First-principles data

| crystal | space group | system | theory | remark | result |
|---|---|---|---|---|---|
| BaCaIrGa | R3m | (11-20) facet, 6.5 Å thick | r2SCAN | - | density of states within about 0.2 eV of the Fermi level 0.750 states/eV per atom |
| VW | Fd-3m | - | AM05 | - | density of states within about 0.2 eV of the Fermi level 0.911 states/eV per atom; mean Fermi velocity 5.056 10⁵ m/s |
| RbCuTe₃ | C2/c | - | optB88-vdW | doubtful | density of states within about 0.2 eV of the Fermi level 0.303 states/eV per atom |
| yttrium hypocarbide electride | - | - | WC | - | density of states within about 0.2 eV of the Fermi level 0.944 states/eV per atom; mean Fermi velocity 2.165 10⁵ m/s |
| ordered Zr₀.₈Ti₀.₂In | P4/mmm | (110) facet, 4.4 Å thick | HSE06 | - | density of states within about 0.2 eV of the Fermi level 1.382 states/eV per atom |
| cesium hexabromotungstate(IV) (Cs₂WBr₆) | Fm-3m | - | optB88-vdW | - | density of states within about 0.2 eV of the Fermi level 1.361 states/eV per atom |
| Y₂Ni₂Ga | Immm | (100) facet, 4.1 Å thick | r2SCAN | - | density of states within about 0.2 eV of the Fermi level 1.006 states/eV per atom |
| NbGa | I41/amd | (101) surface, 10.7 Å film | r2SCAN | - | density of states within about 0.2 eV of the Fermi level 0.494 states/eV per atom |